Simulation summary

Co2PtSe6 in C2/m, monoclinic; HSE06 hybrid DFT; theoretical energy gap including spin-orbit interaction 0.00 eV
ZnSbN in Cm, monoclinic; HSE06 hybrid DFT; theoretical energy gap including spin-orbit interaction 0.00 eV
Sr2BiGeSe5 in Cmc2_1, orthorhombic; HSE06 hybrid DFT; theoretical energy gap including spin-orbit interaction 0.00 eV
CaFeIrSi2 in I-4m2, tetragonal; r2SCAN meta-GGA; theoretical energy gap including spin-orbit interaction 0.00 eV
ordered USe0.5S0.5 in R-3m, rhombohedral; r2SCAN meta-GGA; theoretical energy gap including spin-orbit interaction 0.00 eV
La3Sb3N in C2/m, monoclinic; HSE06 hybrid DFT; theoretical energy gap including spin-orbit interaction 0.00 eV
La2RhPt3Al4 in P-4m2, tetragonal; r2SCAN meta-GGA; theoretical energy gap including spin-orbit interaction 0.00 eV
Hf2TiNi2Pt2As4 in Pm, monoclinic; r2SCAN meta-GGA; theoretical energy gap including spin-orbit interaction 0.00 eV